formula	system	method	remark	shortest Cu–Cu bond [Å]	largest bonded Cu–Cu distance [Å]	Cu–Cl(ads) bond length [Å]
bare Cu(111)	surface Cu atom (bonded to 9 Cu, and to Cl of the adsorbate; level with the adsorbate-free surface's top heavy atom; one of 8 alike) beside the adsorbed product of the step MoCl4* → MoCl3* + Cl* (earlier: MoCl5 dissociates at its bond to Cl), coverage 1.14 per nm²	r2SCAN+rVV10	the product may have lower forms	2.46	2.58	2.37